Calculated properties

Ca4H6BrCl (space group C2/m), +3% uniaxial strain along [010], other dimensions held by SevenNet-0 (machine-learned potential) → energy difference ΔE with respect to the unstrained lattice 2.904 meV per atom, uniaxial normal stress (compression negative) 1.991 GPa
orthorhombic PdAg2O2 (space group Immm), -1% biaxial strain parallel to (010) by r2SCAN+rVV10 → energy difference ΔE with respect to the unstrained lattice 1.520 meV per atom, average in-plane stress (tensile positive) -1.715 GPa
Hf6Zn4InPb (space group I4/mmm), +2% biaxial strain in the (001) plane by GGA-PBEsol (remark: doubtful) → energy difference ΔE with respect to the unstrained lattice 5.668 meV per atom
rhombohedral Pt3Sc2Mg2 (space group R-3m), +3% biaxial strain parallel to (0001) by PET-OMAD-S (machine-learned potential) → energy difference ΔE with respect to the unstrained lattice 19.43 meV per atom, average in-plane stress (tensile positive) 5.528 GPa
tetragonal CoTa2 (space group I4/mcm), +1% biaxial strain parallel to (110) by r2SCAN meta-GGA → energy difference ΔE with respect to the unstrained lattice 2.890 meV per atom, average in-plane stress (tensile positive) 2.841 GPa
orthorhombic CrCu2SiSe4 (space group Pmn21), +3.6% biaxial strain parallel to (100) by PET-OMat-S (machine-learned potential) → energy difference ΔE with respect to the unstrained lattice 14.79 meV per atom, average in-plane stress (tensile positive) 2.962 GPa
ordered W0.5Mo0.5O3, two-dimensional structure, +2% in-plane biaxial strain by GGA-PBEsol (remark: doubtful: the cell isn't fully relaxed) → energy difference ΔE with respect to the unstrained lattice 8.617 meV per atom, mean in-plane stress (σxx + σyy)/2 (negative in compression) 4.048 N/m
orthorhombic ordered In0.875Al0.125Sb (space group Pmm2), uniaxial strain ∥ [001]: -3% by GGA-PBEsol (remark: doubtful) → energy difference ΔE with respect to the unstrained lattice 11.39 meV per atom
Cu5Ge (space group C2/m), -3.6% biaxial strain in the (100) plane by r2SCAN meta-GGA (remark: doubtful) → energy difference ΔE with respect to the unstrained lattice 25.81 meV per atom
orthorhombic Mg6Pb2Se4Te3S (space group Fmm2), -1% biaxial strain parallel to (001) by CHGNet 0.3.0 (machine-learned potential) → energy difference ΔE with respect to the unstrained lattice 0.288 meV per atom, average in-plane stress (tensile positive) -0.143 GPa
monoclinic Ag5LaSe4 (space group C2/m), +1.6% biaxial strain parallel to (100) by GGA-PBEsol → energy difference ΔE with respect to the unstrained lattice 1.756 meV per atom, average in-plane stress (tensile positive) 0.767 GPa
tetragonal magnesium fluoride, +1% biaxial strain parallel to (110) by DFT-LDA → energy difference ΔE with respect to the unstrained lattice 1.933 meV per atom, average in-plane stress (tensile positive) 2.597 GPa
CsRbPb2Br6 (space group P4/mmm), +1.2% shear strain between [110] and [001] by GGA-PBEsol → energy difference ΔE with respect to the unstrained lattice 0.065 meV per atom, stress in shear 0.043 GPa
trigonal TeAs2 (space group P-3m1), +1.5% axial strain along [1-100] at fixed cross-section by rev-vdW-DF2 → energy difference ΔE with respect to the unstrained lattice 1.735 meV per atom, uniaxial normal stress (compression negative) 1.558 GPa
CsRbH2 (space group P4/mmm), +2.4% biaxial strain in the (110) plane by PET-MAD-S 1.6 (machine-learned potential) → energy difference ΔE with respect to the unstrained lattice 3.028 meV per atom, average in-plane stress (tensile positive) 0.754 GPa
rhombohedral Hg4MgS2Se3 (space group R3m), biaxially strained by -2.25% in the (0001) plane, cell otherwise fixed by r2SCAN meta-GGA → energy difference ΔE with respect to the unstrained lattice 11.02 meV per atom, average in-plane stress (tensile positive) -2.925 GPa